Calculations on Y₃As₂Bi [P3̄m1, no. 164] (ordering with P3m1 symmetry, 17% of pairs unlike) with MACE-MPA-0 (machine-learned potential) yield an E_form of -1.3 eV/atom. With r²SCAN, we obtain for Mg₂ScWO₆ [C2/m, no. 12] an E_form of -2.8 eV/atom.